HSE06 on r2SCAN+rVV10 geometries run on unsupported 6-cation-layer ZrO2 (001) slab cleaved from the tetragonal P42/nmc phase, indexed on a 3.6 × 3.6 × 5.2 Å cell, with 1 NH3 taken up on each face per 26 Å² cell (remark: not checked against measurements; the film left that phase as it relaxed, and what it became depends on the search; sensitive to the arrangement of H) finished: absolute vacuum-level difference between the two surfaces = 0.00 eV
LC-ωPBE-D3(BJ)/SMD//B3LYP-D4 run on the aqueous cleavage of the Si-N bond of Si(NH2)2-NH in the ring Si(NH2)2NH(SiH2NH) (a cluster model of silicon nitride) by water (helped by H3PO4), 3 further explicit waters, etchant at 1 mol/L, associative path (remark: this method missed its lab check) finished: complexation free energy at 25 °C (reactant complex minus separated reactants) = -10.2 kJ/mol, relative Gibbs energy of TS1 (Si-O formation, 25 °C, separated reactants taken as zero) = 2.1 kJ/mol, Gibbs free energy at 25 °C of adduct intermediate Int1 referenced to the infinitely separated reactants = -10.7 kJ/mol, relative Gibbs energy of the adduct INT2 (25 °C, separated reactants as zero) = -40.0 kJ/mol, Gibbs energy ΔG of transition state 3 (hydrogen transfer step) with respect to infinitely separated reactants at 25 °C = -39.2 kJ/mol, Int3 adduct free energy vs. free reactants (25 °C) = -61.4 kJ/mol
r2SCAN+rVV10 on rescaled rev-vdW-DF2 geometries run on atomic chlorine on Rh(110), 1.6 Cl atoms/nm², most stable site (remark: the same calculation in rev-vdW-DF2 missed its lab check on pure metals) finished: adsorption energy of Cl referenced to gaseous HCl minus ½ H2, negative if exothermic = -1.54 eV
DFT (r2SCAN) run on amorphous indium gallium zinc oxide with an atomic ratio of In:Ga:Zn = 1:2:1, Ga atom (with a share of the trapped electrons; neighbours O at 1.85, 1.88 and 1.89 Å; nearest metal Ga at 2.47 Å; 1.59 Å from the defect) at an O vacancy (charge 0; the missing O was bonded to 1 In and 2 Ga; nearest metals Ga at 1.6 Å, Ga at 1.6 Å, In at 2.9 Å, Ga at 3.1 Å and Zn at 3.1 Å) (remark: such values missed their lab check; a learned potential made the glass) finished: gallium-71 quadrupolar coupling C_Q = -15.2 MHz, electric-field-gradient (EFG) asymmetry η = 0.19